Crystal & Symmetry & System & Functional & Remark & Result & experiment \\
\hline
Ga$_{2}$SiSe & I$\bar{4}$2d & +1% biaxial strain in the (100) plane, other dimensions held & r²SCAN & - & E(ε) − E(0) 2.046 meV per atom; average in-plane stress (tensile positive) 1.385 GPa & - \\
SiWO$_{5}$ & Amm2 & - & optB86b-vdW & - & N(E) within ~0.2 eV of E$_{F}$ 0.155 states/eV per atom & - \\
ZrCu2Ge2 & I4/mmm & - & MACE-MPA-0 (machine-learned potential) & - & incompressibility 133 GPa & - \\
SnSc$_{6}$SiO$_{2}$ & Fm$\bar{3}$m & - & r²SCAN & - & N(E) within ~0.4 eV of E$_{F}$ 0.893 states/eV per atom; frequency of the highest optical mode at Γ in the computed cell 481.4 cm^-1; alloy formation enthalpy from the Pm$\bar{3}$m parent compounds Sc$_{3}$SnO and Sc$_{3}$SiO 12.16 meV per atom & - \\
AlTaMg$_{2}$B$_{8}$ & P6/mmm & - & r²SCAN & - & unit-cell parameter a 3.034 Å; unit cell dimension c 13.75 Å; crystal density 5.197 g cm⁻³; average nearest-neighbor distance 1.983 Å & - \\
In$_{3}$CuP$_{2}$Se$_{2}$ & P$\bar{4}$m2 & - & GGA-PBEsol & - & theoretical band-gap energy 0.0 eV & - \\
Zr2TiHfN4 & I4/mmm & - & SevenNet-0 (machine-learned potential) & - & lowest q = 0 optical phonon frequency ν$_{opt}$ (minus sign if imaginary) 83.64 cm^-1 & - \\
AlGeP & R3m & - & GGA-PBEsol & - & ΔH$_{f}$ -0.3 eV per atom & - \\
ordered Sn$_{1.5}$Si$_{1.5}$Pb & P3m1 & on the lattice of Sn3Ge2Si3 & AM05 & - & N(E) within ~0.2 eV of E$_{F}$ 0.139 states/eV per atom & - \\
ordered Hg$_{0.75}$Zn$_{0.25}$Te & Amm2 & at 4 GPa & AM05 & - & theoretical band-gap energy 0.0 eV & - \\
Hf2Ti2N4SO & Amm2 & - & GGA-PBEsol & - & mean atomic volume 17 A^3/atom & - \\
SnLa$_{2}$Si$_{3}$Sb$_{2}$ & Fmmm & - & HSE & - & mean atomic volume 24 A^3/atom & - \\
In4BNP4 & Cm & - & PET-OMAD-S (machine-learned potential) & - & incompressibility 81 GPa & - \\
Zr$_{2}$HfSiO$_{8}$ & I$\bar{4}$2m & at 10 GPa & rVV10 & - & theoretical smallest direct gap 4.576 eV & - \\
IrTi & P4/mmm & - & GGA-PBEsol & - & Debye temperature from elastic wave velocities 351.5 K & - \\
TiTaSi & I4/mmm & - & GGA-PBEsol & - & N(E) within ~0.2 eV of E$_{F}$ 0.603 states/eV per atom; Hill-averaged shear modulus G$_{H}$ 90.19 GPa; Hill-averaged Young's modulus 233.1 GPa; C11 250.4 GPa; C12 173.1 GPa; C13 118.8 GPa & - \\
CsSrGaCl6 & P312 & - & GGA-PBEsol & doubtful & hole effective mass (harmonic mean over directions) 8.962 m_e & - \\
cubic perovskite SrSiO$_{3}$ & - & - & r²SCAN & - & ΔH$_{f}$ -3.0 eV per atom & SrSiO3 (C2/c): formation enthalpy -3.3868 eV/atom (298 K) \\
ZnSn$_{2}$PbS$_{4}$ & Cm & - & HSEsol & - & mean atomic volume 24 A^3/atom & - \\
SnGe2Si5 & I-42m & - & r2SCAN50 & - & theoretical band-gap energy 2.9 eV & - \\
WPtNi2 & I-4m2 & - & GGA-PBEsol & - & lowest q = 0 optical phonon frequency ν$_{opt}$ (minus sign if imaginary) 144.5 cm^-1; phonon-limited basal-plane resistivity at 300 K 19.48 μΩ-cm; 300 K lattice-scattering resistivity along c 57.42 μΩ-cm; total EPC strength λ 0.407; conduction-electron mean free path at 300 K 5.479 nm & - \\
ZrVNb2N4 & Pmm2 & on the lattice of ZrTaNb2N4 & vdW-DF3-opt1 & - & N(E) within ~0.2 eV of E$_{F}$ 0.482 states/eV per atom & - \\
BaSrZn & P4/mmm & on the lattice of BaCaZn & r²SCAN & - & average nearest-neighbor distance 3.338 Å; ⟨d⟩ from the Sr site to its 5 NNs 3.376 Å & - \\
TiVBr6 & P-31m & - & rVV10 & - & total magnetic moment per atom 0.0 Bohr magnetons per atom & - \\